Calculated properties

[DFT-PBEsol] Al3NPSb in Cm, +0.5% uniaxial strain along [100]: N(E) within ~0.2 eV of E_F = 0.179 states/eV per atom, strain-induced change in total energy = 0.200 meV atom⁻¹, longitudinal stress in uniaxial tension (+) or compression (−) = 0.691 GPa
[DFT-PBE] intermetallic Pt₃Cd₃Ga₂ in Pmm2, orthorhombic: N(E) within ~0.2 eV of E_F = 0.337 states/eV per atom
[DFT (LDA)] intermetallic Cd₅Sn in R32, rhombohedral, -1% biaxial strain in the (0001) plane: N(E) within ~0.2 eV of E_F = 0.401 states/eV per atom
[LAK] ScGaGeO in R-3m: N(E) within ~0.2 eV of E_F = 0.114 states/eV per atom
[DFT-PBE] cubic CaMoO₃, at 6 GPa: N(E) within ~0.2 eV of E_F = 0.353 states/eV per atom
[DFT-r2SCAN] intermetallic Co₃Ag₃Sn₂ in R3m, rhombohedral, spins ferromagnetic: N(E) within ~0.2 eV of E_F = 0.664 states/eV per atom, DOS spin polarization near E_F = -56.46 %, maximum local spin moment = 1.957 μ_B
[RPBE] C1 Si5 in P3m1, trigonal (remark: doubtful): N(E) within ~0.2 eV of E_F = 0.077 states/eV per atom
[DFT-PBE] O6 Se1 W1 in P4/mmm, tetragonal, on the lattice of WMoO6: N(E) within ~0.2 eV of E_F = 0.615 states/eV per atom
[DFT (LDA)] intermetallic SrNi₅ in P6/mmm, hexagonal, on the lattice of LaNi5: N(E) within ~0.2 eV of E_F = 1.430 states/eV per atom, maximum local spin moment = 0.000 μ_B
[optB86b-vdW] hafnium zirconium molybdenum nitride Hf₂ZrMoN₄ in P2/m, monoclinic: N(E) within ~0.2 eV of E_F = 0.265 states/eV per atom
[AM05] titanium germanide TiGe in P6₃/mmc, hexagonal: N(E) within ~0.2 eV of E_F = 0.490 states/eV per atom, Fermi velocity averaged over the Fermi surface = 3.231 10⁵ m/s
[DFT-r2SCAN] titanium tantalum aluminum carbide TiTaAlC in P3̄m1, trigonal, +1.5% biaxial strain in the (0001) plane: N(E) within ~0.2 eV of E_F = 0.271 states/eV per atom
[PBE+D3(BJ)] Sb2 Se2 Te1 in R3m, rhombohedral, on the lattice of Ga2Se2Te: N(E) within ~0.2 eV of E_F = 0.222 states/eV per atom
[SCAN] intermetallic FeCoPtNi in Pmmm, orthorhombic, +4.5% shear strain between [010] and [100]: N(E) within ~0.2 eV of E_F = 0.432 states/eV per atom, Fermi velocity averaged over the Fermi surface = 4.951 10⁵ m/s, DOS spin polarization near E_F = -29.06 %, maximum local spin moment = 3.157 μ_B
[WC] Mo in P63/mmc: N(E) within ~0.2 eV of E_F = 1.283 states/eV per atom, Fermi velocity averaged over the Fermi surface = 5.217 10⁵ m/s
[DFT-PBEsol] γ-ZrH in P42/mmc, at 12 GPa: N(E) within ~0.2 eV of E_F = 0.497 states/eV per atom, Fermi velocity averaged over the Fermi surface = 3.988 10⁵ m/s